Calculated properties

We ran PBEsol+D3(BJ) on the Pb<sub>In</sub> defect (site 5 of 6) in ordered InP<sub>0.625</sub>As<sub>0.375</sub> (space group Cm) (on 1 of 16 sublattice sites) (remark: doubtful: it includes the strain energy of another functional's geometry) and found that its energy of substitution is 1.4 eV.
We ran r²SCAN on a (0001) slab of La<sub>3</sub>Co<sub>3</sub>Bi (space group P6<sub>3</sub>/m) (10.6 Å thick film) and found that its total magnetic moment per atom is 0.4 μB/atom.
When the Ag<sub>Li</sub> defect (next to 6 Cl) in ordered LiCl<sub>0.75</sub>Br<sub>0.25</sub> (space group Pm-3m) (on 1 of 16 sublattice sites) is calculated with HSE06, the computed largest energy gap near the Fermi level is 5.791 eV and the computed highest occupied to lowest unoccupied eigenvalue gap is 5.791 eV.
When the Vac<sub>Al</sub><sup>0</sup> defect (next to 8 Al, 1 Nb and 3 Ti) in TiNbWAl<sub>9</sub> (space group Cm) (periodic cell with 36 atoms) is calculated with LDA, the density of states N(E) averaged over approximately E<sub>F</sub> ± 0.4 eV is 0.360 states/eV per atom.
When a (010) slab of Sc<sub>3</sub>GaAlN<sub>5</sub> (space group Imm2) (6.6 Å thick film) is calculated with vdW-DF-cx, the ionization potential is 4.0 eV.
We ran r²SCAN on SrPt<sub>2</sub>Si (space group P6<sub>2</sub>22) and found that its unit-cell edge length a is 6.158 Å, its length of lattice vector c is 7.404 Å, its ρ is 10.36 g cm⁻³, its mean nearest-neighbour distance is 2.555 Å and its shortest interatomic distance d<sub>min</sub> is 2.348 Å.
We ran r²SCAN on CsRbCd<sub>2</sub>As<sub>2</sub> (space group P4mm) and found that its unit-cell edge length a is 4.655 Å, its length of lattice vector c is 8.578 Å, its ρ is 5.299 g cm⁻³, its mean nearest-neighbour distance is 3.067 Å and its average distance d<sub>avg</sub> from As to the 4 nearest atoms is 2.817 Å.
When Ru substituting for Ge in α-PbO2-type GeO2 (space group Pbcn) (1 in 8) is calculated with r²SCAN, the unit-cell edge length a is 4.324 Å, the unit-cell parameter b is 5.352 Å, the length of lattice vector c is 4.838 Å, the ⟨d⟩ from the doped site to its 6 NNs is 1.969 Å and the volume change per atom is 2.224 %.